We ran r2SCAN+rVV10 on SiS3 (P-1) and found that its net magnetic moment μ is 0.00 Bohr magnetons per atom.

We ran r2SCAN+U on LuMoO4 (No. 15) and found that its largest atomic magnetic moment is 0.49 Bohr magnetons, its saturation magnetization is 0.00 T and its energy by which FM order is favored over the best competing order is -3 meV per magnetic atom.

We ran DFT-r2SCAN on Ta2MnCo5B2 (No. 127) and found that its modulus of elasticity in shear is 149 GPa and its Young's modulus E is 374 GPa.

We ran r2SCAN+rVV10 on MnRu2Se5 (No. 160) and found that its density ρ is 6.39 g/cm3, its energy above the lowest-energy combination of other phases is 310 meV atom⁻¹ and its crystal binding energy relative to isolated atoms is 4.13 eV/atom.

When Y2Zr2O7 (Cm) is calculated with DFT-HSE06, the computed minimum direct energy gap is 5.37 eV and the computed band gap in the presence of spin-orbit coupling is 5.20 eV.

We ran DFT-r2SCAN on Tl2SrAs2O7 (No. 5) and found that its volume is 17.4 Å^3/atom.

When Li4CoFeS4 (P3m1) is calculated with DFT-r2SCAN, the volume is 16.1 Å^3/atom.

We ran PBE0 on Sr2CuTaO6 (R-3) and found that its formation enthalpy is -2.44 eV/atom.